With harmonic transition-state theory on r2SCAN+rVV10//rev-vdW-DF2, we obtain for the elementary step CFCO* + * → CCO* + F* on Cu(111) (remark: the same calculation in rev-vdW-DF2 missed its lab check on barriers) a log10(k$_{1}$/s⁻¹), forward step, T = 200 °C of 8.7, a log10(k$_{1}$/s⁻¹), forward step, T = 300 °C of 9.6, a log10(k$_{1}$/s⁻¹), forward step, T = 400 °C of 10.2 and a log10 of the reverse rate constant in s⁻¹ at 300 °C, per site at unit coverages of -5.6.
Calculations on the gas-phase dissociation SiCl3(OtBu)⁺ → SiCl2(OtBu) + Cl⁺ with ωB97M-V//ωB97X-D3(BJ) (remark: not checked against measurements) yield an E$_{diss}$ at 0 K of 7.99 eV.